First-principles data

Task: estimate the WC result for tetragonal ordered Si0.5Sn0.5 (P4122, tetragonal).
Answer: computed band gap 0.0 eV

Q: What does PET-OMat-S (machine-learned potential) give for orthorhombic ordered Rb2Zr0.5Ti0.5As2 (I222, orthorhombic)?
A: The frequency of the lowest Γ-point optical mode (negative values denote imaginary frequencies) is 46.01 cm⁻¹.